With DFT-r2SCAN, we obtain for ZrIr3Si2 (C2/m) a ΔH<sub>f</sub> of -0.91 eV atom⁻¹.
With r²SCAN+SOC, we obtain for K2GeO3 (Cmc21) a spin splitting of the valence band of 0.00 meV and a magnitude of the conduction-band spin splitting of 0.00 meV.
Calculations on Tb2O2Se (P-3m1) with DFT-r2SCAN yield a V/N of 17.5 Å³/atom.
With r²SCAN+rVV10, we obtain for YGaF<sub>6</sub> (yttrium gallium fluoride) (C2/m) a 2p orbital population per F atom (occupied states) of 5.6 and a DOS-weighted average of E − E<sub>VBM</sub> over occupied F 2p states of -1.55 eV.